PBE+U run on cubic Zr3CoO4F6 (Fm-3m) finished: E_f = -3.53 eV/atom
HSEsol run on ordered GeSe0.5S0.5, nanosheet finished: E_vac − E_VBM = 4.60 eV
PW91 run on rhombohedral cobalt nickel germanide CoNiGe4 (R-3m), uniaxial strain ε = +1% along [0001] finished: DOS near E_F (about ±0.2 eV) = 0.338 states/eV per atom
DFT (LDA) run on L12 TiPt3 (Pm-3m) finished: DOS near E_F (about ±0.2 eV) = 0.401 states/eV per atom, average Fermi velocity = 2.584 10⁵ m/s
PET-OMat-S (machine-learned potential) run on trigonal AgCuCo intermetallic (P3m1) (remark: not the ground state) finished: E_f = 0.28 eV/atom
DFT (LDA) run on orthorhombic Cr2PBr2I (Pmm2), shear strain of +3% between the [100] and [001] directions finished: DOS near E_F (about ±0.2 eV) = 0.310 states/eV per atom, degree of spin polarisation around E_F = 99.99 %, largest local magnetic moment (spin contribution) = 3.587 μB
DFT-PBE run on tetragonal GaCu2Zn intermetallic (P4/mmm) (remark: without LO-TO splitting) finished: top zone-centre optical mode = 203 1/cm
DFT-r2SCAN run on rhombohedral SrGeS3 (R32) finished: volume = 23.9 Å^3/atom
WC run on rhombohedral nickel oxide (R-3m), -1.2% (11-20) biaxial strain finished: magnetic moment per atom = 0.00 μB per atom
DFT-PBEsol run on rhombohedral zinc manganese telluride ZnMnTe2 (R3m) (remark: not the ground state; doubtful: the smearing may have much effect on the result) finished: magnetic moment per atom = 1.25 μB per atom
DFT-PBE run on tetragonal Li2CoSn2 intermetallic (I41/amd) finished: E_f = -0.22 eV/atom
PET-OMAD-S (machine-learned potential) run on orthorhombic ordered In0.75Al0.25As0.75Sb0.25 (Pmm2) finished: volume = 28.3 Å^3/atom